## ScVSi (Pnma)
r²SCAN results
plasma frequency: 0.28 eV
rms Fermi velocity: 1.31 ×10⁵ m/s
resistivity times mean free path: 862 ×10⁻¹⁶ Ω m²
lowest plasma frequency: 0.27 eV
highest plasma frequency: 0.31 eV
resistivity times mean free path along best axis: 755 ×10⁻¹⁶ Ω m²

## triclinic C₁₄H₁₂ClNO₂ (P1̄, #2)
r²SCAN+rVV10 results
volume: 9.8 Å³/atom

## Ba3Cd2As4 (C2/m)
r²SCAN+rVV10 results
reflectance (450 nm): 40 %
reflectance (550 nm): 40 %
reflectance (633 nm): 37 %
reflectance (650 nm): 36 %

## monoclinic YAgAu₆ (C2/m, #12)
r²SCAN results
states at the Fermi level: 0.34 per eV per atom

## SrCa7Mn8O21 (P1)
r²SCAN+U results
states at the Fermi level per eV per atom of its element (Sr 4d): 0.016
states at the Fermi level per eV per atom of its element (Ca 3d): 0.007
states at the Fermi level per eV per atom of its element (Mn 3d): 0.22
states at the Fermi level per eV per atom of its element (O 2p): 0.075

## tetragonal Mg₃₀FeVO₃₂ (P4/mmm, #123)
HSE results
sizes of the largest moments within atomic spheres (Fe): 3.45 μB
sizes of the largest moments within atomic spheres (V): 2.23 μB

## Dy2TiO5 (Pnma)
r²SCAN shifted to the HSE06 gap results
refractive index at long wavelengths: 1.97
electronic permittivity: 3.90
refractive index at 589 nm: 2.01
birefringence at long wavelengths: 0.022
birefringence at 589 nm: 0.024
Abbe number: 39

## tetragonal trinickel boride (I4̄, #82)
r²SCAN results
formation energy: -0.20 eV/atom
lab value: Ni3B (orthorhombic, Pnma): formation enthalpy -88.9 kJ/mol (298 K)

## ZrCuSi (Pnma)
r²SCAN results
permittivity at 633 nm (ε1): 6.9
permittivity at 633 nm (ε2): 19

## monoclinic KLiMgS₂ (C2/m, #12)
HSE results
calculated band gap: 4.05 eV

## Ba4Y2Fe2O11 (Pmc21)
r²SCAN+U results
electron mass (along c): 3.9 m_e
electron mass (along b): 10 m_e
electron mass (along a): 13 m_e

## K4GaCl5 (I4/m)
r²SCAN+rVV10 results
volume: 29.6 Å³/atom